Calculations on the (100) surface of monoclinic AlGaO3 (space group C2/m) (20.9 Å film) with revPBE yield a VBM depth below vacuum of 6.84 eV. Calculations on monoclinic Sn4Ge3 (space group C2/m, No. 12) with PBE yield a minimum interatomic distance of 2.862 Å. With PET-OMat-S (machine-learned potential), we obtain for a neutral gallium monovacancy in a sheet of gallium monotelluride (GaTe) (in the tellurium-rich limit, using a cell of 36 atoms) a ΔEf of 1.06 eV. With PBEsol, we obtain for a neutral bromine monovacancy in vacancy-ordered double perovskite cesium hexabromoplatinate(IV) (space group Fm-3m, No. 225) (36-atom cell, chemical potentials of the pure elements) a ΔEf of 1.52 eV. Calculations on triclinic InAl2Sb3 (space group P1, No. 1) with r2SCAN yield an a of 4.453 Å, a lattice parameter b of 7.721 Å and a cell parameter along the c axis of 11.77 Å. With PBEsol, we obtain for rhombohedral GaAlNAs (space group R3m, No. 160) a D(E) averaged from about 0.2 eV below to about 0.2 eV above EF of 0.149 states/eV per atom. Calculations on monoclinic FeCoB2 (space group P21/m, No. 11) with PET-OMat-S (machine-learned potential) yield a bulk modulus of 280 GPa. Calculations on a trigonal GeSi3C3Sn(11-20) slab (space group P3m1, No. 156) (6.7 Å thick film) with PET-MAD-S 1.6 (machine-learned potential) yield a γ_surf of 1.08 J/m2.